Task: estimate the HSE06 with r²SCAN's spin-orbit shift result for a PtSeS/MoSTe heterobilayer (remark: unreliable, as it has next to no gap).
Answer: calculated lower sheet's gap 1.49 eV and calculated upper sheet's gap 2.11 eV

Task: estimate the r²SCAN+rVV10 with HSE06 band edges result for trigonal AlPO4(10-10)/monoclinic HfZrO4(10-2) [ferroelectric hafnia (210)].
Answer: valence offset (film less substrate) -3.76 eV and conduction offset (film less substrate) -1.64 eV